Computed values

Tl2U3TaO12 (P-1) by r²SCAN+U → number of 6s electrons per thallium atom in filled states 1.9, centroid of the occupied Tl 6s PDOS (E_VBM = 0) -3.81 eV, number of 6p electrons per thallium atom in filled states 0.4, centroid of the occupied Tl 6p PDOS (E_VBM = 0) -3.16 eV, number of 6d electrons per uranium atom in filled states 1.6, centroid of the occupied U 6d PDOS (E_VBM = 0) -4.09 eV
InZn₂RbCl₆ (C2/c) by r²SCAN+rVV10 → number of 5p electrons per indium atom in filled states 0.9, number of 3p electrons per chlorine atom in filled states 5.6, centroid of the occupied Cl 3p PDOS (E_VBM = 0) -2.43 eV
Ti₅Se₈ (C2/m) by r2SCAN meta-GGA → number of 3d electrons per titanium atom in filled states 2.8, centroid of the occupied Ti 3d PDOS (E_F = 0) -2.80 eV, number of 4p electrons per selenium atom in filled states 4.6, centroid of the occupied Se 4p PDOS (E_F = 0) -3.63 eV
ordered W₀.₇₅Mo₂.₂₅Ge (Pm) by r2SCAN meta-GGA → number of 5d electrons per tungsten atom in filled states 5.0, centroid of the occupied W 5d PDOS (E_F = 0) -3.28 eV, number of 4d electrons per molybdenum atom in filled states 5.3, centroid of the occupied Mo 4d PDOS (E_F = 0) -3.15 eV, number of 4s electrons per germanium atom in filled states 1.2, centroid of the occupied Ge 4s PDOS (E_F = 0) -10.53 eV
GaNiYGe₂ (Cmmm) by r2SCAN meta-GGA → number of 4p electrons per gallium atom in filled states 2.2, centroid of the occupied Ga 4p PDOS (E_F = 0) -3.23 eV, number of 4s electrons per germanium atom in filled states 1.3, centroid of the occupied Ge 4s PDOS (E_F = 0) -8.91 eV, number of 4p electrons per germanium atom in filled states 2.8, centroid of the occupied Ge 4p PDOS (E_F = 0) -3.34 eV
Ru₆MnTi₅ (Immm) by r2SCAN meta-GGA → number of 3d electrons per titanium atom in filled states 2.8, centroid of the occupied Ti 3d PDOS (E_F = 0) -2.54 eV, number of 3d electrons per manganese atom in filled states 5.5, centroid of the occupied Mn 3d PDOS (E_F = 0) -2.82 eV, number of 4d electrons per ruthenium atom in filled states 7.4, centroid of the occupied Ru 4d PDOS (E_F = 0) -2.72 eV
Pd₇Hf (I4/mmm) by r2SCAN meta-GGA → number of 5d electrons per hafnium atom in filled states 2.7, centroid of the occupied Hf 5d PDOS (E_F = 0) -3.23 eV, number of 4d electrons per palladium atom in filled states 9.3, centroid of the occupied Pd 4d PDOS (E_F = 0) -2.65 eV
AlAuZr₄N₂ (P-6m2) by r2SCAN meta-GGA → number of 4d electrons per zirconium atom in filled states 2.8, centroid of the occupied Zr 4d PDOS (E_F = 0) -2.66 eV, number of 5d electrons per gold atom in filled states 9.5, centroid of the occupied Au 5d PDOS (E_F = 0) -4.61 eV, number of 3p electrons per aluminum atom in filled states 2.2, centroid of the occupied Al 3p PDOS (E_F = 0) -2.25 eV
CrLiSi₂O₆ pyroxene (P2₁/c) by r²SCAN+U → number of 3d electrons per chromium atom in filled states 4.0, centroid of the occupied Cr 3d PDOS (E_VBM = 0) -2.03 eV, number of 3p electrons per silicon atom in filled states 0.9, centroid of the occupied Si 3p PDOS (E_VBM = 0) -5.29 eV, number of 2p electrons per oxygen atom in filled states 5.2, centroid of the occupied O 2p PDOS (E_VBM = 0) -3.53 eV
TaNbWRu (F-43m) by r2SCAN meta-GGA → number of 5d electrons per tantalum atom in filled states 3.8, centroid of the occupied Ta 5d PDOS (E_F = 0) -3.04 eV, number of 4d electrons per niobium atom in filled states 4.1, centroid of the occupied Nb 4d PDOS (E_F = 0) -3.08 eV, number of 5d electrons per tungsten atom in filled states 5.1, centroid of the occupied W 5d PDOS (E_F = 0) -2.50 eV
LaY3Sc4O12 (Pm) by r2SCAN meta-GGA → number of 3d electrons per scandium atom in filled states 1.2, centroid of the occupied Sc 3d PDOS (E_VBM = 0) -2.22 eV, number of 2p electrons per oxygen atom in filled states 4.9, centroid of the occupied O 2p PDOS (E_VBM = 0) -1.62 eV
CoFe₂Y (R-3m) by r2SCAN meta-GGA → number of 4d electrons per yttrium atom in filled states 2.4, centroid of the occupied Y 4d PDOS (E_F = 0) -2.19 eV, number of 3d electrons per iron atom in filled states 6.7, centroid of the occupied Fe 3d PDOS (E_F = 0) -2.66 eV, number of 3d electrons per cobalt atom in filled states 7.8, centroid of the occupied Co 3d PDOS (E_F = 0) -2.53 eV
AgKRbAs (P2₁/m) by r²SCAN+rVV10 → number of 4s electrons per arsenic atom in filled states 1.8, centroid of the occupied As 4s PDOS (E_VBM = 0) -9.48 eV, number of 4p electrons per arsenic atom in filled states 4.6, centroid of the occupied As 4p PDOS (E_VBM = 0) -0.96 eV
Y2NiRh3Ge4 (P-4m2) by r2SCAN meta-GGA → number of 4d electrons per yttrium atom in filled states 2.0, centroid of the occupied Y 4d PDOS (E_F = 0) -2.59 eV, number of 3d electrons per nickel atom in filled states 8.8, centroid of the occupied Ni 3d PDOS (E_F = 0) -2.09 eV, number of 4d electrons per rhodium atom in filled states 8.4, centroid of the occupied Rh 4d PDOS (E_F = 0) -2.96 eV
C₆H₁₂F₆O₈S₄Sr (C2/c) by r²SCAN+rVV10 → number of 1s electrons per hydrogen atom in filled states 0.6, centroid of the occupied H 1s PDOS (E_VBM = 0) -4.77 eV, number of 2p electrons per carbon atom in filled states 2.8, centroid of the occupied C 2p PDOS (E_VBM = 0) -5.07 eV, number of 2p electrons per oxygen atom in filled states 4.9, centroid of the occupied O 2p PDOS (E_VBM = 0) -3.04 eV
Y2Ni4InGe3 (P-4m2) by r2SCAN meta-GGA → number of 5p electrons per indium atom in filled states 2.3, centroid of the occupied In 5p PDOS (E_F = 0) -3.74 eV, number of 4s electrons per germanium atom in filled states 1.4, centroid of the occupied Ge 4s PDOS (E_F = 0) -9.20 eV, number of 4p electrons per germanium atom in filled states 3.1, centroid of the occupied Ge 4p PDOS (E_F = 0) -3.45 eV
Mn5Fe5Si2C2 (Cmcm) by r2SCAN meta-GGA → number of 2p electrons per carbon atom in filled states 3.5, centroid of the occupied C 2p PDOS (E_F = 0) -5.40 eV
Sr2Ni2Zn (R-3m) by r²SCAN+rVV10 → number of 3d electrons per nickel atom in filled states 9.1, centroid of the occupied Ni 3d PDOS (E_F = 0) -1.69 eV, number of 3d electrons per zinc atom in filled states 10, centroid of the occupied Zn 3d PDOS (E_F = 0) -7.26 eV
Sr₂B₅O₁₀H (P2₁/c) by r2SCAN meta-GGA → number of 1s electrons per hydrogen atom in filled states 0.3, centroid of the occupied H 1s PDOS (E_VBM = 0) -6.30 eV, number of 2p electrons per boron atom in filled states 1.1, centroid of the occupied B 2p PDOS (E_VBM = 0) -5.13 eV, number of 2p electrons per oxygen atom in filled states 5.0, centroid of the occupied O 2p PDOS (E_VBM = 0) -2.91 eV
Pu₂BiRb₃O₉ (C2) by r²SCAN+U → number of 6d electrons per plutonium atom in filled states 1.7, centroid of the occupied Pu 6d PDOS (E_VBM = 0) -3.53 eV, number of 5f electrons per plutonium atom in filled states 4.8, centroid of the occupied Pu 5f PDOS (E_VBM = 0) -2.08 eV, number of 2p electrons per oxygen atom in filled states 4.7, centroid of the occupied O 2p PDOS (E_VBM = 0) -2.46 eV
Nb2VW2Mo4 (C2/m) by r2SCAN meta-GGA → number of 4d electrons per niobium atom in filled states 4.3, centroid of the occupied Nb 4d PDOS (E_F = 0) -2.12 eV, number of 3d electrons per vanadium atom in filled states 3.8, centroid of the occupied V 3d PDOS (E_F = 0) -1.45 eV, number of 5d electrons per tungsten atom in filled states 4.8, centroid of the occupied W 5d PDOS (E_F = 0) -2.63 eV
Cu₅Ca (R32) by r2SCAN meta-GGA → number of 3d electrons per copper atom in filled states 9.8, centroid of the occupied Cu 3d PDOS (E_F = 0) -2.95 eV
Zn₅AgSc₆ (Cmmm) by r2SCAN meta-GGA → number of 3d electrons per scandium atom in filled states 2.1, centroid of the occupied Sc 3d PDOS (E_F = 0) -1.60 eV, number of 4d electrons per silver atom in filled states 9.7, centroid of the occupied Ag 4d PDOS (E_F = 0) -5.45 eV, number of 3d electrons per zinc atom in filled states 9.9, centroid of the occupied Zn 3d PDOS (E_F = 0) -7.25 eV
La₆P₃TeS₂ (C2/m) by r²SCAN+rVV10 → number of 5d electrons per lanthanum atom in filled states 2.0, number of 4f electrons per lanthanum atom in filled states 0.2, centroid of the occupied La 4f PDOS (E_F = 0) -2.40 eV, number of 3p electrons per phosphorus atom in filled states 3.8, centroid of the occupied P 3p PDOS (E_F = 0) -2.59 eV, number of 5s electrons per tellurium atom in filled states 1.5
C₆H₅ClN₆ (Pc) by r²SCAN+rVV10 → number of 3p electrons per chlorine atom in filled states 5.1, centroid of the occupied Cl 3p PDOS (E_VBM = 0) -3.18 eV
Al₃Pd₄MgSr₂ (P-4m2) by r2SCAN meta-GGA → number of 4d electrons per palladium atom in filled states 9.5, centroid of the occupied Pd 4d PDOS (E_F = 0) -3.47 eV, number of 3p electrons per aluminum atom in filled states 2.4, centroid of the occupied Al 3p PDOS (E_F = 0) -2.57 eV
Al₂ZnPdIr₂Zr₃ (Amm2) by r2SCAN meta-GGA → number of 4d electrons per zirconium atom in filled states 3.1, centroid of the occupied Zr 4d PDOS (E_F = 0) -2.60 eV, number of 5d electrons per iridium atom in filled states 8.0, centroid of the occupied Ir 5d PDOS (E_F = 0) -3.16 eV, number of 4d electrons per palladium atom in filled states 9.3, centroid of the occupied Pd 4d PDOS (E_F = 0) -3.96 eV
GaCu₂F₆ (Pnnm) by r²SCAN+U → number of 2p electrons per fluorine atom in filled states 5.6, centroid of the occupied F 2p PDOS (E_VBM = 0) -5.94 eV
La2Pd2GeAs (P-6m2) by r2SCAN meta-GGA → number of 5d electrons per lanthanum atom in filled states 1.9, centroid of the occupied La 5d PDOS (E_F = 0) -2.36 eV, number of 4f electrons per lanthanum atom in filled states 0.2, centroid of the occupied La 4f PDOS (E_F = 0) -1.56 eV, number of 4d electrons per palladium atom in filled states 9.2, centroid of the occupied Pd 4d PDOS (E_F = 0) -3.10 eV
Zn₄Rh₂Ba₃ (C2/m) by r2SCAN meta-GGA → number of 5p electrons per barium atom in filled states 6.0, centroid of the occupied Ba 5p PDOS (E_F = 0) -13.89 eV, number of 4d electrons per rhodium atom in filled states 9.0, centroid of the occupied Rh 4d PDOS (E_F = 0) -1.74 eV, number of 3d electrons per zinc atom in filled states 10, centroid of the occupied Zn 3d PDOS (E_F = 0) -7.25 eV
BaYPd2Ga2 (P-3m1) by r2SCAN meta-GGA → number of 5p electrons per barium atom in filled states 5.9, centroid of the occupied Ba 5p PDOS (E_F = 0) -13.84 eV, number of 4d electrons per yttrium atom in filled states 2.1, centroid of the occupied Y 4d PDOS (E_F = 0) -2.70 eV, number of 4d electrons per palladium atom in filled states 9.3, centroid of the occupied Pd 4d PDOS (E_F = 0) -3.24 eV
double perovskite WMnCa₂O₆ by r²SCAN+U → number of 3d electrons per manganese atom in filled states 5.2, centroid of the occupied Mn 3d PDOS (E_VBM = 0) -2.37 eV, number of 5d electrons per tungsten atom in filled states 3.0, centroid of the occupied W 5d PDOS (E_VBM = 0) -5.56 eV, number of 2p electrons per oxygen atom in filled states 5.1, centroid of the occupied O 2p PDOS (E_VBM = 0) -3.60 eV